Calculated properties

r2SCAN+rVV10//rev-vdW-DF2 gives the reaction TaH2(NH2)Cp2* → TaH(NH2)Cp2* + H* on N-terminated ε-TaN(10-11) (remark: this method puts whole depositions too far uphill; an adsorbate's ring lies on the surface, and has nearly left its metal) a ΔrE for separately adsorbed species of -0.74 eV.
rev-vdW-DF2//r2SCAN+rVV10 predicts that the reaction SbH3(g) → SbH2* + H* (dissociative adsorption) at the two atoms of one dimer (bare As and bare As) on β phase of the clean GaAs(001)-c(4×4) surface (the block's central dimer, A_cell = 1.28 nm²) (remark: not checked against measurements; other bonds change too) has an E_rxn (product vs. separated reactants) of 0.66 eV.
optB88-vdW//rev-vdW-DF2 predicts that CH₃CH(CH₃)NH₂_ads → CH₃CH(CH₃)NH_ads + H_ads on aluminum-terminated NiAl(100) (remark: not checked against measurements) has a ΔrE for separately adsorbed species of -1.07 eV.
RPBE//rev-vdW-DF2 gives the reaction AlCl4* → AlCl3* + Cl* on Al-terminated D023-ZrAl3(110) (remark: this method puts whole depositions too far uphill) a ΔrE for separately adsorbed species of -0.58 eV.